At the r2SCAN+rVV10 level, Ta on Al's site in Al2SbAs (P-4m2) (an ordered alloy) shows a QTAIM charge of the Ta atom with the defect in the +2 charge state of 1.39 e, a QTAIM charge of the Ta atom with the defect in the +1 charge state of 1.28 e and a QTAIM charge of the Ta atom with the defect in the 0 charge state of 1.13 e.